Simulation summary

r²SCAN gives Si on Ge's site next to interstitial F in diamond-cubic Ge in Fd-3m (in its lowest form at each charge) a relaxation volume for q = -1, EF at the VBM of 4.2 Å³, an Ω_rel for q = -1 with EF at the conduction-band minimum of -3.3 Å³, a strain derivative of the defect formation energy, dE_f/dε, for biaxial tension in the (001) plane, q = -1, EF at the VBM of -24 meV/%, a strain sensitivity of the defect formation energy under [110] uniaxial tensile stress, signed minimum over orientations (q = -1, Fermi level at VBM) of -23 meV/% and a maximum strain derivative of the defect formation energy over orientations, uniaxial tension along [110], charge state -1, Fermi level at the VBM of -1 meV/%.
G0W0@ωB97X-D3(BJ)//ωB97X-D3(BJ) gives gaseous GeCl2(OtBu) (name: (tert-butoxo)dichlorogermanium) (remark: not checked against measurements) a vertical ionization energy from occupied level 1 (counted from the HOMO, degenerate levels as one) of 9.2 eV, a vertical ionization energy from occupied level 2 (counted from the HOMO, degenerate levels as one) of 10.8 eV, a vertical ionization energy from occupied level 3 (counted from the HOMO, degenerate levels as one) of 11.2 eV, a vertical ionization energy from occupied level 4 (counted from the HOMO, degenerate levels as one) of 11.6 eV, a vertical ionization energy from occupied level 5 (counted from the HOMO, degenerate levels as one) of 11.7 eV and a vertical ionization energy from occupied level 6 (counted from the HOMO, degenerate levels as one) of 11.7 eV.
r2SCAN ΔSCF on r2SCAN+rVV10 geometries predicts that a Hf atom (bonded to 4 I, and to 2 O of the surface) of intact adsorbed HfI4 on bare m-ZrO₂(1̄11) surface (at a coverage of 0.75/nm²) (remark: its lab check passed, but had no case like this; its calibration, in a metal, may not carry over; less sure for a transition metal in a compound) has an EB(Hf 4f7/2) (adsorbate-free surface E_vac = 0, calibrated to one experimental line) of 21.66 eV.
r²SCAN predicts that a Mo–P defect pair (Mo_W–P_Se) in 2H-WSe₂ in P6₃/mmc (2H polytype, at the measured lattice, charge -1, atom: P with 2 W at 2.43 Å and 1 Mo at 2.44 Å, part of the defect) has a ground-state Bader charge of P of -0.56 e.
LAK with a full core hole on r2SCAN geometries gives an O atom (neighbours Ga at 1.87 Å (which has 4 O), Zn at 1.96 Å (4 O), Zn at 2.02 Å (4 O), Zn at 2.07 Å (4 O)) in low-density a-InGaZnO₄ model with ρ = 5.53 g·cm⁻³ (pristine structure from quench run 7, 1 eV line broadening, absolute energy scale set by the measured peak of ZnO) (remark: such values missed their lab check; a learned potential made the glass) a X-ray absorption onset E_onset at the O K edge (0.25 Mb criterion) of 532.51 eV, a normalized first moment of the O K-edge XAS spectrum over 528–548 eV of 538.65 eV, a X-ray absorption peak energy Ep (O K edge, 1st of 2 peaks) of 534.6 eV and an O K-edge absorption peak energy (2nd of 2 peaks) of 544.7 eV.
r2SCAN on r2SCAN+rVV10 geometries gives an In atom (bonded to 3 C, and to O of the surface) of intact adsorbed InMe3 on HfO₂ (amorphous, 6.7 surface F per nm²) (at a coverage of 0.84/nm²) (remark: one small patch, and a learned potential made the glass; the surface is metastable, as it has a lower form) a ground-state Bader charge of In of 1.25 e, a net Bader charge of the core-ionized indium atom, core-hole charge included of 1.61 e and a gain in QTAIM electron population of the adsorbate due to the core hole (exaggerates the charge transfer) of 0.16.
r²SCAN gives S substituting for Cu at the Σ5 (310)[001] symmetric tilt grain boundary in θ-CuAl2 (number of solute atoms per unit GB area = 1.1 nm⁻²) (remark: may include another fault beside the boundary) a shortest sulfur-aluminum distance of 2.32 Å, a shortest sulfur-copper distance of 2.33 Å and a solute-induced expansion normal to the boundary (relative to the clean boundary) of 0.06 Å.
G0W0@ωB97X-D3(BJ)//ωB97X-D3(BJ) predicts that gaseous SiPhCl3 (name: trichloro(phenyl)silane) has a vertical ionization energy from occupied level 1 (counted from the HOMO, degenerate levels as one) of 9.7 eV, a vertical ionization energy from occupied level 2 (counted from the HOMO, degenerate levels as one) of 11.5 eV, a vertical ionization energy from occupied level 3 (counted from the HOMO, degenerate levels as one) of 11.7 eV, a vertical ionization energy from occupied level 4 (counted from the HOMO, degenerate levels as one) of 12.0 eV, a vertical ionization energy from occupied level 5 (counted from the HOMO, degenerate levels as one) of 12.7 eV and a vertical ionization energy from occupied level 6 (counted from the HOMO, degenerate levels as one) of 12.7 eV.
LAK with a full core hole on r2SCAN geometries gives an O atom (of a hydroxyl; neighbours Ga at 1.89 Å (which has 5 O), Ga at 1.90 Å (5 O); H at 1.004 Å; 1.0 Å from the defect) at interstitial H (charge +1; as a hydroxyl; nearest metals Zn at 2.4 Å, Ga at 2.6 Å, Ga at 2.6 Å, Zn at 2.8 Å and Zn at 2.8 Å) in amorphous Ga-Zn oxide (Ga:Zn = 5:1) (remark: such values missed their lab check; a learned potential made the glass) a change in oxygen K-edge X-ray absorption onset energy from that of the same atom without the defect of 1.83 eV and an E_centroid(with defect) − E_centroid(without defect) for the same atom's O K-edge absorption of 1.18 eV.
r²SCAN predicts that an unsupported Ø 0.56 nm nanowire with [21̄1̄0] axial orientation, made of intermetallic Cu₂Al₃ in P3̄m1 (7 atoms/cell, cell formula Al₄Cu₃, 300 K, I ∥ wire axis) (remark: not checked against measurements; very sensitive to the Fermi level) has a G_ball of 2.40 G₀, a Sharvin conductance per unit cross section GSh/A of 0.751 ×10¹⁵ S/m², a ballistic conductance per unit area normalised by its bulk value of 1.37 and a fraction of bulk conductivity at the same constant scattering time of 1.21.
transition-state theory on r2SCAN+rVV10 gives the reaction O-SnCl3* + H2O → O-SnCl2(OH)* + HCl (co-reactant's ligand exchange; following O-H* + SnCl4 → O-SnCl3* + HCl; the grafted Sn is bonded to one O of the surface) on α-cristobalite SiO₂(101) with a single-silanol surface concentration of 4.9 × 10¹⁴ cm⁻² (simulation box cross-sectional area: 1.63 nm2) (remark: this method missed its lab check on barriers; the products lie above the transition state) a log10 of the number of barrier crossings per second per free site from the gas at 1 Torr and 200 °C of 2.7, a log10 of the number of barrier crossings per second per free site from the gas at 1 Torr and 300 °C of 2.5, a log10 of the number of barrier crossings per second per free site from the gas at 1 Torr and 400 °C of 2.3, a log10 k for the surface reaction of the adsorbed reactant (k in s⁻¹, 100 °C) of 0.3, a log10 k for the surface reaction of the adsorbed reactant (k in s⁻¹, 200 °C) of 2.9 and a log10 k for the surface reaction of the adsorbed reactant (k in s⁻¹, 300 °C) of 4.5.
rev-vdW-DF2 gives the reaction Si2H6* + Cl* → SiH3SiH2* + HCl* on Co/Si-terminated CoSi(100) precovered with 8.5 Cl per nm² (1.17 nm² cell) (remark: this method missed its lab check on clean surfaces' barriers; the surface itself rearranges; the layer rearranges into a higher form than its reference, and a lower one may exist; it binds differently on the clean surface) a difference in gas-referenced transition-state energy between the covered and clean surfaces (covered − clean) of 4.18 eV.
PBEsol on HSE06 geometries gives Ag incorporated on the Si sublattice (Ag_Si) in 3C-SiC in F4̄3m (3C polytype, charge +1, spin 1, about C3v symmetry, nucleus: Si with 4 C at 1.85 to 1.88 Å, 1.85 Å from the atom with the most spin, mean of 6 alike) (remark: the isotropic part lacks core polarization) a ²⁹Si isotropic hf coupling (Axx + Ayy + Azz)/3 of 4.83 MHz and an anisotropic ²⁹Si hyperfine constant b (A∥ = a + 2b) of -0.42 MHz.
ωB97M-V//ωB97X-D3(BJ) gives gaseous V(NtBu)H3 (name: (tert-butylimido)trihydridovanadium) (remark: spin-contaminated; lacks the spin-orbit correction) an energy of the rearranged cation relative to the cation at the neutral geometry of -3.97 eV.
HISS predicts that Os incorporated on the Ti sublattice (Os_Ti) in tetragonal SrTiO₃ (total magnetic moment 3 μB for q = +1 and 2 μB for q = 0) (remark: depends on the cell's size; may include a distortion of the host itself; such values missed their lab check) has a free-to-bound emission linewidth at 0 K (hole capture in charge state 0) of 0.59 eV.
transition-state theory on RPBE gives a single Fe adatom on Ni(100) (remark: the same calculation in r2SCAN+rVV10 missed its lab check on barriers; the prefactor is assumed, and may be tenfold off) a single-path rate of place exchange between adatom and surface atom at 25 °C of 3.9e-06 s⁻¹, a single-path rate of place exchange between adatom and surface atom at 100 °C of 0.016 s⁻¹, a single-path rate of place exchange between adatom and surface atom at 250 °C of 210 s⁻¹ and a single-path rate of place exchange between adatom and surface atom at 400 °C of 40000 s⁻¹.